formula  space group  case  functional  remark  result
Sn2PdAu  No. 164  -  GGA-PBE  -  DOS within ~0.4 eV of E_F 0.370 states/eV per atom
rock-salt TiN  No. 225  Se_N defect, 1-in-16 replacement  GGA-PBE  -  DOS within ~0.4 eV of E_F 0.441 states/eV per atom
VTaN  No. 129  neutral vanadium-on-tantalum antisite defect, 24-atom simulation cell  DFT-LDA  -  DOS within ~0.4 eV of E_F 0.536 states/eV per atom
NbTaTiO6  No. 12  -  GGA-PBE  -  DOS within ~0.4 eV of E_F 0.302 states/eV per atom
Mg3FeB8  Cmmm  -  GGA-PBE  -  DOS within ~0.4 eV of E_F 0.311 states/eV per atom; near-E_F spin polarization -3.97 %; maximum local spin moment 1.477 μB
A15 SnNb3  No. 223  -  r²SCAN  -  DOS within ~0.4 eV of E_F 1.095 states/eV per atom
AgMg  No. 156  neutral Vac_Mg defect (site 1 of 6), 48-atom simulation cell  GGA-PBE  doubtful  DOS within ~0.4 eV of E_F 0.288 states/eV per atom
Pb2TiVO6  P4/mmm  As substituting for O (site 1 of 5), 16.7% As  DFT-LDA  -  DOS within ~0.4 eV of E_F 0.219 states/eV per atom
SnTiTe4  No. 156  Ga_Sn defect, 1-in-4 replacement  PBE+D3(BJ)  -  DOS within ~0.4 eV of E_F 0.582 states/eV per atom
Sn2VNbO8  No. 71  -  DFT-LDA  -  DOS within ~0.4 eV of E_F 0.291 states/eV per atom; near-E_F spin polarization 77.06 %; maximum local spin moment 1.634 μB
FeLiP  No. 129  Cu_Li defect, dopant: Cu, 25%  vdW-DF-cx  -  DOS within ~0.4 eV of E_F 0.590 states/eV per atom
aurostibite (AuSb2)  -  Si_Sb defect, 1-in-16 replacement  GGA-PBEsol  -  DOS within ~0.4 eV of E_F 0.403 states/eV per atom
MoW2Si6  No. 12  -  DFT-LDA  -  DOS within ~0.4 eV of E_F 0.133 states/eV per atom
Al2Rh  No. 123  neutral N_i defect, 24-atom simulation cell  r²SCAN  -  DOS within ~0.4 eV of E_F 0.272 states/eV per atom
Ta2NbSi6  No. 21  -  LAK  -  DOS within ~0.4 eV of E_F 0.281 states/eV per atom
bcc Mo  -  substitutional vanadium atom, 1-in-32 replacement  GGA-PBE  -  DOS within ~0.4 eV of E_F 0.660 states/eV per atom